DFT results

compound & symmetry & system & theory & computed band gap at the surface [eV] \\
\hline
antiferroelectric NaCN & Pmmn & (111) surface, ending in C over Na & DFT-r2SCAN & 5.54 \\
(210)-oriented orthorhombic KO₄PSr surface & Pnma & outermost layer O, subsurface O & DFT-r2SCAN & 4.80 \\